Computed values

Ba1 Hf1 O6 Pb1 Ti1 [No. 160]
functional: r2SCAN meta-GGA
bulk modulus: 139 GPa

N4 Nb1 Ti5 (001) [No. 47]
functional: r2SCAN meta-GGA
specific surface energy: 1.84 J/m²

I6 Sn1 V2 [No. 162]
functional: HSE06 hybrid DFT
theoretical band gap Eg: 2.59 eV

Ge1 Mo2 O5 [No. 15]
functional: r2SCAN+U
bulk modulus: 178 GPa

Ba2 I2 Pt1 [No. 166]
functional: optB86b-vdW
formation energy: -1.30 eV atom⁻¹

As2 Cs1 P1 Th2 [No. 156]
functional: HSE06 with spin-orbit coupling
ΔEg (smallest vertical gap minus band gap, HSE06 with SOC): 0.13 eV
spin–orbit lowering of the HSE06 gap Eg: 0.12 eV

K1 N8 Sr3 [No. 129]
functional: r2SCAN+rVV10
site magnetic moment (max.): 0.26 μ_B
magnetisation μ0M: 0.00 T
magnitude of the spin polarization at the Fermi level: 0.00 %

Ga2 Hg1 O4 [No. 227]
functional: HSE06 hybrid DFT
magnetization M: 0.00 μB per atom

Hf2 O5 Sn1 [No. 2]
functional: r2SCAN meta-GGA
formation energy: -3.07 eV atom⁻¹

AcWN3 [R3c], (10-14) surface
functional: r2SCAN+rVV10
specific surface energy: 1.87 J/m²

Rb3VSe4 [Pnma], (010) surface
functional: r2SCAN+rVV10
ionization energy: 3.92 eV

BaSr3Be4F16 [Pm]
functional: r2SCAN meta-GGA
magnetization M: 0.00 μB per atom

Co2 Fe1 Si1 (130) [No. 63]
functional: r2SCAN meta-GGA
specific surface energy: 2.46 J/m²

Fe1 Ge2 Ti1 [No. 55]
functional: r2SCAN meta-GGA
modulus of rigidity: 79 GPa
tensile modulus: 198 GPa

Mg1 O3 Sn1 [No. 73]
functional: HSE06 with spin-orbit coupling where it matters, at 300 K
m*_DOS,e (HSE06): 0.31 m_e

C4 Ta1 Ti3 [No. 139]
functional: r2SCAN meta-GGA
bulk modulus: 284 GPa